r2SCAN+rVV10 gives the ligand transfer F* + Al(C2H5)3 → C2H5* + AlF(C2H5)2, which hands C2H5 to a top Al atom (originally bonded to 2 O and 2 F) on surface-fluorinated α-Al<sub>2</sub>O<sub>3</sub>(0001), 10.2 F nm⁻² (1.37 nm² cell) (remark: the starting site has a lower form) a TS Bader partial charge on the reacting F atom of -0.93 e and a TS Bader partial charge on the reacting C atom of -0.77 e.

r2SCAN+rVV10 predicts that the ligand transfer F* + AlCl(CH3)2 → Cl* + AlF(CH3)2, which hands Cl to a top La atom (originally bonded to 9 F; already with 2 Cl in place of as many F) on LaF<sub>3</sub> (0001) surface (1.33 nm² cell) (remark: the saddle may be that of another motion) has a TS Bader partial charge on the reacting F atom of -0.88 e, a TS Bader partial charge on the reacting Al atom of 2.42 e and a TS Bader partial charge on the reacting Cl atom of -0.75 e.

r2SCAN+rVV10 predicts that the ligand transfer F* + Sn(acac)2 → acac* + SnF(acac), which hands acac to a top Sn atom (originally bonded to 6 F) on SnF<sub>4</sub> (001) surface (1.65 nm² cell) (remark: the saddle covers only a later part of the step) has a TS Bader partial charge on the reacting F atom of -0.77 e.